Calculated properties

TeAsI (#186)
functional: rVV10
elastic tensor component C13: 15.33 GPa
elastic tensor component C33: 35.95 GPa
elastic tensor component C44: 12.10 GPa
Poisson's ratio from the Hill-averaged bulk and shear moduli: 0.270

Mg2HfO4 (#227), at 12 GPa
functional: vdW-DF-cx
calculated direct gap Eg,dir: 5.094 eV

LiNbRhTl (F-43m)
functional: mBJ
calculated direct gap Eg,dir: 0.948 eV

CH4 (I-43m)
functional: r²SCAN+D3(BJ)
remark: without LO-TO splitting
maximum zone-center phonon frequency (no LO-TO splitting): 3151 cm-1

CaAuZn2Si (I4mm), -3.6% uniaxial strain along [100], other dimensions held
functional: HISS
minimum optical phonon frequency ω_min at the Γ point (imaginary modes negative): 97.55 cm-1

Ca2BiBr (R-3m), +1% uniaxial strain along [0001]
functional: GGA-PBEsol
minimum optical phonon frequency ω_min at the Γ point (imaginary modes negative): 42.55 cm-1

MgLi2SnTe4 (#82), at 3 GPa
functional: r2SCAN meta-GGA
cell volume per atom: 30.0 Å³ per atom

YLuHgO2 (#107), on the lattice of YLuAgO2
functional: optPBE-vdW
near-Fermi-level density of states (DOS, window half-width ≈ 0.2 eV): 0.222 states/eV per atom